DFT results

| formula | symmetry | method | magnetic moment per atom [μ_B/atom] |
|---|---|---|---|
| BiMnSe3 | P21/m | PBEsol | 0.6 |